First-principles data

According to DFT-PBE, Cs2Zn2B2AsP3O16 (P1, No. 1) has a mean electron effective mass of 0.76 electron masses.

At the SCAN level, TaNbC (P3m1) shows a density of states within about 0.4 eV of the Fermi level of 0.307 states/eV per atom.

At the DFT (LDA) level, a neutral H interstitial in Mg3ZnO4 (Pm-3m) (32-atom cell, from the pure elements) (remark: doubtful: it includes the strain energy of another functional's geometry) shows a formation energy of 2.54 eV.

According to PBE+D3(BJ), a 2D sheet of Bi3SbSeTe5 (Cm, No. 8) (2L) (remark: doubtful) has an ionization potential of 4.79 eV.

At the PET-OMAD-S+D3(BJ) (machine-learned potential) level, strontium on the yttrium site (SrY) (site 3 of 3) in Y3Sc2InN6 (P3m1, No. 156) (substitution level 1/9) shows a substitution energy of 3.00 eV.

At the PET-MAD-S 1.6 (machine-learned potential) level, ordered W0.75Mo0.25Si2 (Cmmm, No. 65) shows a formation energy of -0.35 eV per atom.

At the DFT-PBEsol level, Al5P3N2 (11-20) (R3m, No. 160) (thickness t = 7.2 Å) shows an electron affinity of 3.82 eV.

At the DFT-PBE level, vanadium on the tungsten site in ordered W0.5Mo0.5B2 (P-6m2, No. 187) (16.7% V doping) shows a density of states within about 0.4 eV of the Fermi level of 0.288 states/eV per atom.

At the DFT-PBEsol level, a neutral O vacancy (next to 2 Zr) in ZrTiO4 (Pmc21) (24-atom cell, from the pure elements) shows a formation energy of 6.38 eV.

At the optB88-vdW level, antimony on the germanium site (SbGe) (next to 2 Ge and 6 Pt) in ordered PtGe0.375Si0.625 (Pm, No. 6) (substitution level 1/6) shows a density of states within about 0.4 eV of the Fermi level of 0.295 states/eV per atom.

According to DFT-PBE, the neutral silicon vacancy (VSi) (site 2 of 2) in NbTi3Si4 (Pmmm, No. 47) (supercell of 32 atoms) has a density of states within about 0.4 eV of the Fermi level of 0.654 states/eV per atom.

At the DFT (LDA) level, the neutral antimony vacancy (VSb) in BiSbTe3 (R3m, No. 160) (35-atom supercell, referenced to the pure elements) (remark: doubtful: it includes the strain energy of another functional's geometry) shows a formation energy of 1.90 eV.

According to PBE0@PBE, a 2D sheet of LiBiCl4 (C2/m, No. 12) (1-layer) has a calculated band gap of 4.57 eV.

According to DFT-PBEsol, M'-type yttrium tantalate (010) (thickness t = 10.8 Å) has an electron affinity of 3.49 eV.

At the DFT-PBE level, PdSeS (100) (Pca21, No. 29) (thickness t = 5.8 Å) shows an ionization potential of 5.36 eV.

At the rev-vdW-DF2 level, the (110) surface of InAlN2 (I-42d) (10.0 Å film) (remark: doubtful: it includes the strain energy of another functional's geometry) shows a surface energy of 2.01 J/m².

According to DFT-r2SCAN, ordered CoAs0.5Sb0.5 (Cm, No. 8) has a calculated band gap of 0.00 eV.

At the DFT-PBE level, barium orthotitanate (I4/mmm, No. 139) shows a lattice constant a of 4.041 Å, a lattice constant c of 13.46 Å, a density of 5.842 g/cm³, a mean distance to the nearest neighbour of 2.230 Å and a shortest distance between two atoms of 1.990 Å. In the lab, Ba2TiO4 (P21/c) shows a density of 5.3 g/cm³ (pycnometric).

At the DFT-PBE level, KInSn (F-43m, No. 216) shows a density of states within about 0.4 eV of the Fermi level of 0.171 states/eV per atom.

At the PBE+D3 level, ordered Ga0.5Al0.5 (10-10) (R-3m, No. 166) (thickness t = 5.0 Å) (remark: doubtful: it includes the strain energy of another functional's geometry) shows a surface energy of 0.77 J/m².

At the DFT-PBEsol level, AgCuAl (P3m1, No. 156) shows a lattice constant a of 2.806 Å, a lattice constant c of 6.402 Å, a density of 7.549 g/cm³, a mean distance to the nearest neighbour of 2.600 Å and a shortest distance between two atoms of 2.540 Å.

According to PBE0, thortveitite-type cadmium pyrovanadate has a calculated band gap of 4.67 eV.

At the MACE-MPA-0 (machine-learned potential) level, HfNbVTiO8 (Pmmm, No. 47) shows a shear modulus (Hill average) of 87.76 GPa, a Young's modulus (Hill average) of 228.5 GPa and a highest zone-centre vibration of the computed cell of 735.4 cm⁻¹.

At the DFT-PBE level, RbKPtCl6 (F-43m) shows a longitudinal speed of sound in a polycrystal of 2.487 km/s, a transverse speed of sound in a polycrystal of 1.399 km/s and an elastic Debye temperature of 151.2 K.